HSE06+D3 predicts that SbSe₂ (space group C2/m) has a directionally averaged lattice thermal conductivity κL of the isotopically pure crystal at 300 K from the HSE06 phonon BTE of 1.36 W m⁻¹ K⁻¹. HSE06 hybrid DFT predicts that CuPS (space group Pnma) (temperature: 300) has a directionally averaged lattice thermal conductivity κL of the isotopically pure crystal at 300 K from the HSE06 phonon BTE of 8.45 W m⁻¹ K⁻¹, a relative contribution of four-phonon processes to the scattering of heat-carrying modes at 300 K, from the Boltzmann transport equation with HSE06 of 9.6 % and a cutoff MFP giving half of the total lattice thermal conductivity at 300 K by the BTE with the HSE06 hybrid functional of 106.1 nm. HSE06+D3 predicts that ditin trioxide (space group R3̄) (temperature: 300) has a directionally averaged lattice thermal conductivity κL of the isotopically pure crystal at 300 K from the HSE06 phonon BTE of 19.42 W m⁻¹ K⁻¹, a relative contribution of four-phonon processes to the scattering of heat-carrying modes at 300 K, from the Boltzmann transport equation with HSE06 of 3.0 % and a cutoff MFP giving half of the total lattice thermal conductivity at 300 K by the BTE with the HSE06 hybrid functional of 176.8 nm. HSE06+D3 gives Bi₂O₆C₄ (space group C2/m) a directionally averaged lattice thermal conductivity κL of the isotopically pure crystal at 300 K from the HSE06 phonon BTE of 2.40 W m⁻¹ K⁻¹.